gallium monoarsenide (F-43m), ordered P-for-As substitution (1 per 4 As sites), Ga4As3P (P-43m), uncharged cell, stretched in the [111] direction with all other strains free to relax
functional: DFT (r2SCAN)
ε_trans along [1-10] at ε_axial = +1%: -0.2 %
ε_trans along [1-10] at ε_axial = +2.5%: -0.4 %
ε_trans along [1-10] at ε_axial = +5%: -0.8 %
ε_trans along [1-10] at ε_axial = +7.5%: -1.0 %
ε_trans along [1-10] at ε_axial = +10%: -1.2 %
ε_trans along [1-10] at ε_axial = +12.5%: -1.3 %

a-InGaZnO (In:Ga:Zn = 4:2:3), Ga atom (with a share of the trapped electrons; neighbours O at 1.89, 1.92 and 1.92 Å; nearest metal Zn at 2.53 Å; 1.62 Å from the defect) at an O vacancy (charge 0; the missing O was bonded to 1 In, 1 Ga and 1 Zn; nearest metals Ga at 1.6 Å, Zn at 1.7 Å, In at 2.3 Å, In at 3.0 Å and Zn at 3.1 Å)
functional: DFT (r2SCAN)
remark: such values missed their lab check; a learned potential made the glass
nuclear quadrupole coupling constant C_Q of ⁷¹Ga: -16.9 MHz
η (EFG): 0.75

amorphous InGaZnO4 cooled from the melt at 270 K/ps, O atom (bonded to 3 In and 1 Zn at 2.03 to 2.19 Å), sample 7, generated by quenching, no defect introduced
functional: LAK on r²SCAN geometries
remark: such values missed their lab check; a learned potential made the glass
¹⁷O quadrupolar coupling constant C_Q: -1.63 MHz

α-cristobalite SiO2(101) with 4.9 single silanols per nm², C atom (in a molecule with no bond to the surface; bonded to H and 2 N) of intact adsorbed imidazole, coverage 0.61 per nm²
functional: r²SCAN ΔSCF on r²SCAN+rVV10 geometries
remark: its lab check passed, but had no case like this
C 1s core-level binding energy (CLBE, from the surface's pre-adsorption vacuum level, aligned to one measured peak): 291.83 eV

rock salt GaN, at the equilibrium lattice parameters
functional: RPA@r²SCAN on r²SCAN+rVV10 geometries
remark: the same calculation in r2SCAN+rVV10 missed its lab check
energy relative to the wurtzite phase: 882.7 meV per formula unit

oxygen vacancy (V_O) in amorphous indium gallium zinc oxide with In:Ga:Zn = 1:4:1, 174-atom supercell, sample 3, EF at the CBM, referenced to ½O2
functional: DD-PBE0
remark: a learned potential made the glass; not checked against measurements
E_form,min + E_mig (long-range), charge +2: 5.44 eV

gas-phase reaction Ta(NEt2)5 → TaH(NEt2)4 + EtN=CHMe
functional: transition-state theory on ωB97M-V//PBE0-D3(BJ)
remark: not checked against measurements
log10(k∞/s⁻¹) at 200 °C: -4.2
log10(k∞/s⁻¹) at 300 °C: -1.1
log10(k∞/s⁻¹) at 400 °C: 1.1

gaseous RhH(chd), name: (1,3-cyclohexadiene)hydridorhodium
functional: binary-encounter-Bethe (BEB) theory on Hartree-Fock orbitals with an ωB97M-V threshold
remark: not checked against measurements; Hartree-Fock's electronic state may differ from DFT's
peak electron-impact TICS: 20.4 Å²
electron energy E_max at peak ionization cross section: 74 eV

the reaction HF* + O* → OH* + F* on Mo(110) precovered with 6.2 O per nm², 1.12 nm² cell
functional: rev-vdW-DF2
F-H bond length in the transition state (breaking bond): 1.13 Å
H-O bond length in the transition state (forming bond): 1.25 Å
abs(ν_imag) at the TS, rigid slab: 426 cm⁻¹
transition-state net Bader charge of the adsorbate: -1.18 e
ΔE_ZPE‡ for the forward reaction: -0.07 eV

Rh (Fm-3m), Mn migration by the vacancy mechanism, path: the lowest for long-range travel, on Rh's site, paired with a vacancy of Rh
functional: RPBE
diffusion barrier: 1.61 eV

hafnon (hafnium(IV) silicate), Sn_Hf defect, ground-state configuration in each charge state
functional: hybrid DFT (HSE06)
remark: not checked against measurements
(+1/0) CTL above the VBM: 0.06 eV
pressure coefficient of the (+1/0) charge transition level with respect to the valence band edge: -8 meV/GPa
pressure coefficient of EC − ε(+1/0): 33 meV/GPa

two-layer SnS2 with antiparallel alignment and atomic planes ordered AbC AcB from bottom to top, +2% in-plane biaxial strain, sites labeled bottom to top, uppercase for anions and lowercase for cations
functional: HSE06 on r²SCAN+rVV10 geometries
remark: not checked against measurements
calculated energy gap: 2.35 eV

copper (Fm-3m), Sb_Cu defect
functional: DFT (PBEsol)
remark: this method missed its lab check
one third of the trace of the isotropic elastic dipole tensor, Tr(P)/3 (positive if the defect expands the lattice): 11.6 eV

hydroxylated α-Al2O3(0001) surface with 15.3 bridging OH groups per nm², surface O atom (bonded to H and 2 Al, and to Al of the adsorbate; donating 2 H bonds to O; level with the adsorbate-free surface's top heavy atom) beside intact adsorbed AlMe, 0.73 nm⁻² coverage
functional: r²SCAN ΔSCF on r²SCAN+rVV10 geometries
remark: its lab check passed, but had no case like this; at best metastable, as a reacted form is lower; a bond of the surface opens
O 1s core-level binding energy (CLBE, from the surface's pre-adsorption vacuum level, aligned to one measured peak): 535.71 eV
XPS chemical shift of O 1s from the substrate component: 1.47 eV
O 1s BE shift from the substrate line (initial-state part only): 1.07 eV
final-state term of ΔEB(O 1s) relative to the substrate peak: 0.40 eV

cyclo[CH(SiI)CHCHCHCH]_ads → Cp_ads + SiI_ads on IrSi(011) (Si termination, b < a < c)
functional: harmonic transition-state theory on RPBE//rev-vdW-DF2
remark: an adsorbate has partly split; no saddle, as the path falls straight to the products; further bonds break past the saddle
common logarithm of the rate constant of the back reaction in s⁻¹ per site, at 300 °C and unit coverages: 12.0

a Si dangling bond (backed by three O) near the interface of SiO2 on Si(110), 4.3 Å into the amorphous SiO2 from interface 2
functional: DFT (r2SCAN)
remark: one site in one model; shallow levels aren't counted
stable charge state at the Si VBM: 1 e
thermodynamically stable charge state for EF at the Si CBM: 0.00 e

titanium carbosilicide (P63/mmc), diffusion of interstitial Cu
functional: optB86b-vdW on r²SCAN geometries
remark: not checked against measurements
in-plane migration barrier, (001) plane: 0.40 eV
upper bound on the barrier to 3D long-range migration, Em: 6.50 eV
E_sol of Cu at the highest saddle point (μ_Cu = E_bulk): 1.24 eV

amorphous In-Ga-Zn oxide (In:Ga:Zn = 1:3:6), O atom (bonded to 2 Ga and 2 Zn at 1.89 to 2.17 Å), defect-free, quenched sample 2
functional: HSE06 on r²SCAN geometries
remark: such values missed their lab check; a learned potential made the glass
¹⁷O quadrupolar coupling constant C_Q: -2.63 MHz

gas-phase reaction PH2(NMe2) → PH2 + NMe2
functional: a collision-limit estimate on CCSD(T)//PBE0-D3(BJ)
remark: not checked against measurements
common logarithm of an upper bound on the high-pressure-limit rate constant in s⁻¹ at 200 °C: -11.6
common logarithm of an upper bound on the high-pressure-limit rate constant in s⁻¹ at 300 °C: -6.4
common logarithm of an upper bound on the high-pressure-limit rate constant in s⁻¹ at 400 °C: -2.7

bare bixbyite In2O3(111), etch step CH3F(g) → CH3 (on 1 O) + F (on 2 In) (CH3F breaking its C-F bond), 1.78 nm² cell
functional: r²SCAN+rVV10
remark: charges from the smooth valence density
net atomic charge of the reacting In in the TS from Bader analysis: 1.97 e
net atomic charge of the reacting O in the TS from Bader analysis: -1.15 e
net atomic charge of the reacting C in the TS from Bader analysis: 0.08 e
net atomic charge of the reacting F in the TS from Bader analysis: -0.70 e

gaseous [AlF3]2, name: aluminium trifluoride dimer
functional: r²SCAN-D4//ωB97X-D3(BJ)
remark: this method's mean absolute error is over its lab check's limit
vertical ionization potential: 13.27 eV

SnBa (Cmcm), r2SCAN cell and atomic positions, with b > a > c
functional: PBEsol + Boltzmann transport with a constant mean free path
remark: not checked against measurements
three-axis-averaged transverse orbital Δρ/ρ(0) at Bℓ = 100 T nm (ℓ the mean free path): 1.8 %
three-axis-averaged transverse orbital Δρ/ρ(0) at Bℓ = 1000 T nm (ℓ the mean free path): 84 %
longitudinal orbital MR ratio [ρ(B) − ρ(0)]/ρ(0) at Bℓ = 100 T nm, three-axis mean: 0.28 %
longitudinal orbital MR ratio [ρ(B) − ρ(0)]/ρ(0) at Bℓ = 1000 T nm, three-axis mean: 6.0 %

Ta in place of one Al atom 5.8 Å below the Al-terminated RuAl(100) surface
functional: rev-vdW-DF2
remark: this method missed its lab check on pure metals
E_f(Ta_Al) with respect to solid Ta and Al: -0.47 eV

the gas-phase dissociative ionization e⁻ + MoO2Cl(OMe) → MoO2Cl⁺ + OCH3 + 2 e⁻
functional: CCSD(T)//ωB97X-D3(BJ)
remark: not checked against measurements; some of this molecule's thresholds have a large triples correction
0 K thermochemical threshold energy: 13.53 eV

CH3O(ads) on Ru(10-15), slab cell with a surface area of 1.35 nm²
functional: optB88-vdW//rev-vdW-DF2
remark: at best metastable in rev-vdW-DF2; a forced packing, past saturation
average formation energy ΔE_form per adsorbed species at 12.6 adsorbates/nm², with gaseous CH4, H2O and H2 as references: 1.18 eV

amorphous ZrO2, reaction Zr-O + H2O → Zr-OH + H-O of one molecule with one Zr-O bond, mean over 3 typical bonds
functional: rev-vdW-DF2 on r²SCAN+rVV10 geometries
remark: the same calculation in r2SCAN+rVV10 missed its lab check on reaction energies; a learned potential made the glass; the search is unsure in glasses with a metal; at some sites the attacked bond doesn't fully break
overall reaction energy from the free gas molecule and guest-free glass to the product (negative if downhill): 0.33 eV

aqueous cleavage of the Si-O bond of Si(OH)2-O in the ring Si(OH)2O(SiH2O) (a cluster model of strained SiO2) by HF with H3O⁺, associative route in 1 M pre-associated etchant with 3 extra explicit solvent waters, an alternative to the lowest-lying route located
functional: DLPNO-CCSD(T)/CBS//B3LYP-D4 plus ωB97M-V/SMD solvation
remark: this method missed its lab check; a structure keeps a stray imaginary mode
Gibbs free energy barrier at 25 °C (largest rise from the reactants or any preceding minimum): 44.1 kJ/mol

reaction Al(EtCp)Cl* → AlCl* + (EtCp)* on Al/Ni-terminated NiAl(110)
functional: r²SCAN+rVV10//rev-vdW-DF2
remark: the same calculation in rev-vdW-DF2 missed its lab check; the saddle has no imaginary mode on a rigid slab
activation energy from the adsorbed reactant: 0.44 eV

cubic yttrium sesquioxide, V_O–N_O complex, charge +1, atom: O with 4 Y at 2.23 to 2.40 Å, 2.8 Å from the defect
functional: r²SCAN ΔSCF
remark: such values missed their lab check
O 1s core-level shift relative to the perfect crystal: 0.53 eV
initial-state term of ΔEB(O 1s) (defective minus perfect crystal): 0.60 eV
final-state relaxation contribution to the O 1s BE shift from the perfect-lattice value: -0.07 eV

wurtzite zinc monoxide, Ru_Zn defect, +3 charge state, S = 1/2, symmetry close to Cs
functional: hybrid DFT (HSE06)
sum of O atomic spin populations: 0.26 electrons
sum of Ru atomic spin populations: 0.72 electrons
sum of Zn atomic spin populations: 0.02 electrons

(11-21) twin boundary of MoP in its WC-type structure
functional: DFT (PBEsol)
remark: not checked against measurements
work of separation, W_sep: 4.41 J/m²

tantalum(III) nitride (P-62m), F_i defect, ground-state configuration, F adjacent to 4 Ta and 6 N, for HF reacting to give dissolved F and free H2
functional: RPBE on rescaled r²SCAN geometries
remark: not checked against measurements
E_sol (no ZPE): 2.33 eV
dissolution energy with r2SCAN zero-point correction: 2.32 eV